{"compound": "hexagonal ZnCa", "space_group": "P6₃/mmc", "method": "r2SCAN meta-GGA", "remark": "doubtful: the k-mesh, or the interpolation on it, may be too coarse", "unit-cell parameter a [angstrom]": 4.325, "lattice parameter c [angstrom]": 14.30}